formula  symmetry  functional  result
Br12 Cu5 Mn1  C2/m  r²SCAN+U+rVV10  net magnetization 0.00 μB per atom
Cu1 Ni1 Rh1 S4  Imma  r2SCAN  mean Bader basin volume V_Bader of Cu 13.7 Å3; mean Bader basin volume V_Bader of Ni 9.3 Å3; mean Bader basin volume V_Bader of Rh 13.5 Å3; mean Bader basin volume V_Bader of S 19.2 Å3